When the reaction [C2H3O2]* + Ru(EtCp)(dmpd) → dmpd* + [C2H3O2]Ru(EtCp)* (Ru(EtCp)(dmpd) = (2,4-dimethylpentadienyl)(ethylcyclopentadienyl)ruthenium) at a full inhibitor layer of acetic acid (bound by AcOH + OH* → C2H3O2* + H2O; 3.4 per nm²) on non-crystalline SiO2 with 4.1 surface OH groups per square nanometer (1.45 nm² surface unit cell, gas-phase pressure of 10 Pa) is calculated with transition-state theory on optB88-vdW//r²SCAN+rVV10 (remark: not checked against measurements; a higher saddle may lie on the way; crowded by its periodic images; from a constrained structure, not a true saddle; one patch of a glass that a learned potential made; the slab has a lower form; with estimated vibrations), the log10 k_fwd (k_fwd in s⁻¹, adsorbed reactant) at 250 °C is -14.4.
We ran PBE0-D3(BJ)//ωB97X-D3(BJ) on the gas-phase dissociative electron attachment e⁻ + ReO2Me → ReO2 + CH3⁻ (remark: not checked against measurements) and found that its minimum energy thermochemically required for the reaction at 0 K is 3.40 eV.
When a Si vacancy with added 3 H near the interface of HfO2/SiO2 on Si0.75Ge0.25(001) strained to Si (3.1 Å into Si0.75Ge0.25 from interface 1 (top (001) face of Si0.75Ge0.25, in contact with SiO2)) is calculated with HSE (remark: one site in one model; this method missed its lab check), the +1/0 trap level above the Si0.75Ge0.25 valence band edge is 0.04 eV and the 0/-1 trap level above the Si0.75Ge0.25 valence band edge is 0.66 eV.
When gaseous MoCl(CO)4 (name: tetracarbonylchloromolybdenum) is calculated with ωB97M-V//ωB97X-D3(BJ), the anion relaxation energy (E_relaxed − E_neutral geometry) is -0.33 eV.
When a Ga atom (bonded to 5 O; 3.91 Å from the defect) at interstitial H (charge -1; as H on metal; nearest metals Zn at 1.7 Å, Zn at 1.9 Å, In at 2.2 Å, Ga at 2.7 Å and Ga at 3.1 Å) in amorphous InGaZnO4 (cooled at 3 K/ps) is calculated with r²SCAN (remark: such values missed their lab check; a learned potential made the glass; usually not the lowest form at this charge; includes a lasting rearrangement of the glass), the ⁷¹Ga quadrupolar coupling constant C_Q is -16.8 MHz and the quadrupole asymmetry parameter η is 0.48.
We ran r²SCAN+rVV10 on the reaction SiH2* → SiH* + H* (decomposition of an adsorbed fragment; the group's H moves to a surface Ge atom that is bonded to its site) bridging neighbouring atoms of two dimers in one row (Si and Si) on otherwise uncovered Si0.5Ge0.5(001)-2×1, commensurate with the silicon lattice at −2.0% strain (2.36 nm² supercell) (remark: one random arrangement of the alloy; the reference surface relaxed to a lower form) and found that its E_ZPE(TS) − E_ZPE(initial state) is -0.09 eV and its zero-point correction to ΔE_rxn is -0.04 eV.
We ran rev-vdW-DF2//r²SCAN+rVV10 on the reaction [C4H10O3P]H* + MoCl5 → [C4H10O3P]MoCl4* + HCl at a full inhibitor layer of butylphosphonic acid (bound by BuPO3H2 → PC4H10O3* + ½ H2; 5.7 per nm²) on bare Ru(0001) slab (surface cell area 1.57 nm²) (remark: not checked against measurements; from a constrained structure, not a true saddle; the reference layer relaxed to a lower form) and found that its ETS − E(separated reactants) is 2.83 eV.
We ran ωB97M-V//ωB97X-D3(BJ) on the gas-phase dissociative ionization e⁻ + Zn(OH)(iPr-amd) → Zn(OH)⁺ + iPr-amd + 2 e⁻ (iPr-amd: N,N'-diisopropylacetamidinato) (remark: not checked against measurements) and found that its minimum energy thermochemically required for the reaction at 0 K is 12.37 eV.
When a surface Ni atom (bonded to 6 Al and 4 Ni, and to C of the adsorbate; 0.1 Å below the adsorbate-free surface's top heavy atom; one of 2 alike) beside reacted InMe3 (split into C2H6In (on Al and Ni) and CH3 (on Al and Ni)) on NiAl(110) (clean surface) (adsorption density 1.08 nm⁻²) is calculated with RPBE ΔSCF on r²SCAN+rVV10 geometries (remark: its lab check passed, but had no case like this; other products may be lower), the Ni 2p3/2 BE (vs. EF, one-point calibration to experiment) is 852.60 eV and the binding energy offset of the nickel 2p3/2 photoemission peak from the substrate's own peak is -0.27 eV.
When gaseous BBr3 is calculated with PBE0-D3(BJ), the central-atom-to-ligand B-Br distance is 1.894 angstrom, the IAO atomic charge at the B centre is -0.05 e and the QTAIM atomic charge q(B) at the central atom is 1.67 e.
We ran r²SCAN-D4//ωB97X-D3(BJ) on the removal of one iodine atom from an isolated BF2I molecule to leave BF2 (remark: not checked against measurements) and found that its bond dissociation energy D_0 is 3.44 eV.
We ran transition-state theory on optB88-vdW//r²SCAN+rVV10 on H2O adsorbed on a full inhibitor layer of methanesulfonic acid (bound by MeSO3H + OH* → CH3SO3* + H2O; 4.2 per nm²) on non-crystalline HfO2 with 6.7 surface OH groups per square nanometer (1.19 nm² surface unit cell, gas-phase pressure of 10 Pa) (remark: r2SCAN+rVV10 missed its lab check on layers' densities and losses; one patch of a glass that a learned potential made) and found that its common logarithm of the fraction of sites occupied by the intact molecule at equilibrium at 250 °C, disregarding reactions is -4.3.
When an ordered monolayer of the carboxylic acid C9H18O2 (R-COOH → RCOO* + H*, R = octyl, H* on a surface anion) on clean (101) facet of anatase-phase TiO2 is calculated with r²SCAN+rVV10 on rev-vdW-DF2 geometries (remark: this kind of calculation missed its lab check; at one density or more, protons moved, so the layer isn't quite the equation's product), the grafting density giving the lowest per-molecule energy (of 2.58, 3.45 and 5.17) is 2.58 molecules/nm².
When the aqueous cleavage of the Si-H bond of Si(SiH3)(OH)2-H (a cluster model of silicon) by OH⁻ (3 further explicit waters, etchant at 1 mol/L, an alternative to the lowest path found, associative path) is calculated with DLPNO-CCSD(T)/CBS//B3LYP-D4 plus ωB97M-V/SMD solvation (remark: this method missed its lab check), the ΔG‡ at 25 °C (maximum rise in G from the reactants or any prior minimum) is 48.2 kJ mol⁻¹.
When substitutional Mg in Ni (space group Fm-3m) is calculated with GGA-PBEsol (remark: the same calculation in RPBE missed its lab check), the relaxation volume is 4.3 Å3, the formation energy sensitivity to equibiaxial tensile strain in the (111) plane, ∂E_form/∂ε is -86 meV/% and the ∂E_form/∂ε for [100] uniaxial loading with free lateral relaxation, tensile strain positive is -17 meV/%.
When indium and tantalum co-doped Hf0.5Zr0.5O2, monoclinic P21/c polymorph, 6.25% and 6.25% of cation sites respectively (unstressed, disorder represented by a single Hf14Zr14In2Ta2O64 quasirandom cell) is calculated with r²SCAN+rVV10, the mean static dielectric constant at fixed strain is 18.9, the lowest principal static dielectric constant at constant strain is 15.4, the median principal value of the static relative permittivity tensor, constant strain is 19.9 and the maximum principal value of the clamped static dielectric tensor (constant strain) is 21.4.
When one Ti atom on free-standing monolayer 1H-WS2 with two S vacancies, one in each face and as close as they can be is calculated with rev-vdW-DF2 on r²SCAN+rVV10 geometries (remark: the same calculation in r2SCAN+rVV10 missed its lab check), the adsorption energy at the most stable site, relative to the isolated atom (positive = bound) is 4.81 eV, the penetration transition-state energy vs. free atom is -0.46 eV, the lowest-energy-site energy with respect to an adatom on the pristine monolayer is -2.64 eV and the transition-state energy for passing through the sheet, relative to an adatom on the pristine sheet is 1.71 eV.
When rock salt Al0.67Sc0.33N with Ti on 2.08% of the cation sites and C on 2.08% of the anion sites (stress-free, one quasi-random Al31Sc16TiCN47 cell) is calculated with GGA-PBEsol (remark: not checked against measurements), the cell parameter a is 4.218 angstrom.
We ran HSE on an interstitial Fe atom adjacent to substitutional Ge in diamond cubic Si (charge +1, spin 3/2, about Cs symmetry, nucleus: Si with 4 Si at 2.35 to 2.39 Å and 1 Fe at 2.78 Å, 2.78 Å from the atom with the most spin, mean of 2 alike) (remark: the isotropic part lacks core polarization) and found that its ²⁹Si A-tensor principal component of least magnitude is -2.84 MHz, its intermediate-magnitude principal value of the ²⁹Si hyperfine tensor is -4.56 MHz and its largest-magnitude principal value of the ²⁹Si hyperfine tensor is -5.44 MHz.
We ran harmonic transition-state theory on optB88-vdW//rev-vdW-DF2 on the reaction HBr* → Br* + H* on Si-terminated ZrSi2(021) (axes c < a < b) (remark: the same calculation in rev-vdW-DF2 missed its lab check on barriers; the saddle is mainly another motion than the bond's breaking) and found that its log10(k1/s⁻¹), forward step, T = 200 °C is 12.2, its log10(k1/s⁻¹), forward step, T = 300 °C is 12.4, its log10(k1/s⁻¹), forward step, T = 400 °C is 12.5, its log10 of the backward rate constant in site⁻¹ s⁻¹ at 300 °C and unit coverages is -4.5 and its log10 of the reaction probability per incident gas molecule at 300 °C is -0.2.
We ran ωB97M-V//ωB97X-D3(BJ) on the gas-phase dissociative electron attachment e⁻ + PH2(SMe) → PH2⁻ + SMe (remark: not checked against measurements) and found that its minimum energy thermochemically required for the reaction at 0 K is 1.52 eV.
When the reaction Si-N + H2O → Si-OH + H-N of one molecule with one Si-N bond in amorphous SiBCN with 8 at.% H (Si28B24N54C8H10 model) (lowest among the bonds of this kind examined) is calculated with rev-vdW-DF2 on r²SCAN+rVV10 geometries (remark: the same calculation in r2SCAN+rVV10 missed its lab check on reaction energies; the glass is a bond-switching model; this glass's gap and easiest reactions may be those of defects), the reaction energy relative to the gas-phase molecule and the pristine glass (negative = exothermic) is -3.08 eV.
We ran ωB97M-V//ωB97X-D3(BJ) on the gas-phase ligand exchange Al(CH3)2Cl + Si2H6 → AlH(CH3)Cl + CH3SiH2SiH3 (remark: not checked against measurements) and found that its enthalpy of reaction at 298 K is 9.3 kJ mol⁻¹, its ΔG of reaction at 100 °C and 1 bar is 5.1 kJ mol⁻¹, its ΔG of reaction at 200 °C and 1 bar is 3.7 kJ mol⁻¹, its ΔG of reaction at 300 °C and 1 bar is 2.4 kJ mol⁻¹ and its ΔG of reaction at 400 °C and 1 bar is 1.0 kJ mol⁻¹.
When Cl at an interstitial site in amorphous In-Ga-Zn oxide (In:Ga:Zn = 2:1:2 at. ratio) (at a site where it is a chloride anion at net charge -1, Cl bound to neighboring Zn at 2.57 Å and In at 2.58 Å, electron chemical potential at the CBM, μ_Cl = ½μ(Cl2)) is calculated with HSE (remark: a learned potential made the glass; not checked against measurements; one site in one model), the formation energy at charge -1 is -1.27 eV.
We ran r²SCAN-D4//ωB97X-D3(BJ) on the gas-phase electron-impact dissociative ionization e + CH2=CHCN → H⁺ + CH2CCN + 2e (parent molecule: acrylonitrile) and found that its minimum energy thermochemically required for the reaction at 0 K is 17.73 eV.
When AlCp adsorbed on Al-terminated RuAl(100) is calculated with rev-vdW-DF2 (remark: this method missed its lab check), the formation energy (against AlCp(g)) is -0.88 eV and the formation energy, ΔE_form, using solid Al, CH4 gas and H2 gas as references is 5.84 eV.
We ran binary-encounter-Bethe (BEB) theory on Hartree-Fock orbitals with an ωB97M-V threshold on gaseous BF(OH2) (name: aquafluoroboron) (remark: not checked against measurements) and found that its k_ion (Maxwellian electrons, kBT = 2 eV) is 9.4e-17 m³/s, its k_ion (Maxwellian electrons, kBT = 3 eV) is 7.9e-16 m³/s, its k_ion (Maxwellian electrons, kBT = 5 eV) is 5.3e-15 m³/s and its k_ion (Maxwellian electrons, kBT = 10 eV) is 3e-14 m³/s.
We ran GGA-PBEsol on polar orthorhombic (Pca21) Hf0.5Zr0.5O2 with Y on 6.25% of the cation sites, Ga on 6.25% of the cation sites and compensating vacancies on 3.12% of the O sites (stress-free, one quasi-random Hf14Zr14Y2Ga2O62 cell) (remark: not checked against measurements) and found that its average ion-clamped dielectric constant ε∞ is 5.16.
We ran r²SCAN+rVV10 on a shorted metal-ferroelectric-metal structure of Pca2_1 Hf0.5Zr0.5O2(001) with Ti-terminated TiN(111) as top and bottom electrodes (8 cation planes thick, ordered alloy, rock-salt TiN strained to fit the film, abrupt single-domain model, polarization counted from cubic fluorite, with 1 O added for each outermost cation at its top interface, polarized toward the top interface, planes counted from the interface that the polarization points away from) (remark: not checked against measurements) and found that its local cation–anion polar displacement normal to the interface at cation plane 2 is 0.25 angstrom, its local cation–anion polar displacement normal to the interface at cation plane 3 is 0.26 angstrom, its local cation–anion polar displacement normal to the interface at cation plane 4 is 0.26 angstrom, its local cation–anion polar displacement normal to the interface at cation plane 5 is 0.27 angstrom, its local cation–anion polar displacement normal to the interface at cation plane 6 is 0.26 angstrom and its local cation–anion polar displacement normal to the interface at cation plane 7 is 0.26 angstrom.
We ran optB88-vdW//rev-vdW-DF2 on surface-bound AlF on the mixed Al/Co-terminated (110) plane of CoAl (supercell area of 0.91 nm²) (remark: not checked against measurements; the surface itself rearranges) and found that its mean energy of adsorption per adsorbed species at 15.4 nm⁻² (more negative = stronger binding, zero = unbound) is -1.89 eV.
When an O atom (bonded to 2 In and 2 Ga; 3.89 Å from the defect) at an O vacancy (charge 0; the missing O was bonded to 2 In, 1 Ga and 1 Zn; nearest metals In at 1.8 Å, In at 1.9 Å, Ga at 2.2 Å, Zn at 2.5 Å and Ga at 3.6 Å) in amorphous 1:3:2 indium-gallium-zinc oxide is calculated with r²SCAN (remark: such values missed their lab check; a learned potential made the glass), the ¹⁷O QCC (C_Q) is 1.95 MHz and the quadrupole asymmetry parameter η is 0.86.
We ran LC-ωPBE-D3(BJ)/SMD//B3LYP-D4 on the aqueous cleavage of the Al-O bond of Al(OH)F(H2O)-OAl(OH)2(H2O) (a cluster model of Al2O3) by acid hydrolysis with H3O⁺ (3 further explicit waters, etchant at 1 mol/L, hydrolysis) (remark: this method missed its lab check; the change with temperature is unreliable; the metal has fewer neighbors than in many solids, so may react far more easily than its film; the metal may hold too few waters; ωB97M-V's barriers on metals are below measured ones; forms with a further bridge, which can be much lower, were left out) and found that its log10 k (Eyring, per bond, k in s⁻¹, 80 °C, 1 M etchant) is 3.5 and its log10 k (Eyring, per bond, k in s⁻¹, 160 °C, 1 M etchant) is 4.8.